{"formula": "PaSi2", "sg": "P6/mmm", "xc": "r²SCAN", "reflectance (λ = 450 nm) [%]": 43, "reflectance (λ = 550 nm) [%]": 44, "reflectance (λ = 633 nm) [%]": 53, "reflectance (λ = 650 nm) [%]": 55}
{"formula": "PdAu6Zn2", "sg": "C2/m", "xc": "r²SCAN", "reflectance (λ = 450 nm) [%]": 60, "reflectance (λ = 550 nm) [%]": 66, "reflectance (λ = 633 nm) [%]": 68, "reflectance (λ = 650 nm) [%]": 69}
{"formula": "Sr2Mg3Al", "sg": "R-3m, No. 166", "xc": "r²SCAN", "reflectance (λ = 450 nm) [%]": 53, "reflectance (λ = 550 nm) [%]": 68, "reflectance (λ = 633 nm) [%]": 73, "reflectance (λ = 650 nm) [%]": 72}
{"formula": "Y4As2PS", "sg": "P2/m, No. 10", "xc": "r²SCAN", "reflectance (λ = 450 nm) [%]": 33, "reflectance (λ = 550 nm) [%]": 30, "reflectance (λ = 633 nm) [%]": 27, "reflectance (λ = 650 nm) [%]": 27}